DFT results

When a Cu atom occupying a Zn lattice site (CuZn) in MgZn$_3$Se$_4$ [#215] (alloy with ordered site occupancies) is calculated with HSE06 (remark: this method missed its lab check on levels), the photoluminescence linewidth at 300 K for recombination of a conduction-band electron with the defect in charge state 0 is 0.28 eV. We ran DD-RSH-CAM on a Re atom occupying a Hf lattice site (ReHf) in HfZrO$_4$ [#4] (alloy with ordered site occupancies) and found that its photoluminescence linewidth at 300 K for recombination of a conduction-band electron with the defect in charge state +1 is 0.85 eV. We ran DD-RSH-CAM on a Pd atom occupying a Zn lattice site (PdZn) in Zn$_4$SeS$_3$ [#215] (alloy with ordered site occupancies) and found that its PL FWHM (300 K, hole capture, initial charge -1) is 0.32 eV.